Computed values

r²SCAN+rVV10 gives the band of the bend of OH bonded to Zr (mixed with the torsion of OH bonded to Si; one mode per cell) at the reacting site after the step Zr-O-H* + HfCl4 → Zr-O-HfCl3* + HCl (earlier: ZrCl4 binds at O-H and loses Cl as HCl, then H2O replaces the grafted group's Cl with OH, releasing HCl (three times)) on (101) surface of α-cristobalite SiO2 with 4.9 Q³ silanols/nm² (1.6 nm² surface cell) (remark: such values missed their lab check in r2SCAN+rVV10; the product may have lower forms) a harmonic vibrational frequency of 466 cm^-1 and a harmonic frequency with H replaced by D of 363 cm^-1.